In2Al3As5 in Cm, (010) surface, 8.3 Å film / PBEsol / electron affinity 4.14 eV
Al2AsIn3Sb4 in Imm2, neutral missing Al atom (VAl) (next to 2 As and 2 Sb), 30-atom cell / r2SCAN+D4 (remark: doubtful: the moment doesn't fit the electron count, so bands are partly filled on this k-mesh) / calculated widest gap near the Fermi level 0.397 eV / calculated gap between filled and empty levels 0.000 eV
alpha-O5V2, Mn-for-vanadium substitution (Mn_V), 12.5% Mn / r2SCAN+rVV10 / net spin moment of the cell 2 μB / largest spin moment on one atom 1.655 μB
intermetallic Mg3Pt4Zn in C2/m, Hg-for-Zn substitution (HgZn), 1 in 4 / r2SCAN / density of states within about 0.4 eV of the Fermi level 0.240 states/eV per atom
Pd5AuAl6 in P2/m, neutral Al vacancy (next to 6 Al, 2 Au and 6 Pd), 24-atom cell, from the pure elements / PBEsol / formation energy 1.46 eV
intermetallic BaGa3 in P63/mmc, (10-11) surface plane, 3.6 Å film / PBEsol / calculated band gap 0.00 eV
intermetallic Fe4PdNi7 in P-1 / r2SCAN / volume 11.4 Å³/atom
CdSeTeZn in Pmn21, Ga-for-Zn substitution (GaZn), 25% Ga / r2SCAN / lattice constant a 4.414 Å / lattice constant b 8.753 Å / lattice constant c 6.018 Å / mean distance from the doped site to its 4 nearest neighbours 2.647 Å / change in volume per atom 2.348 %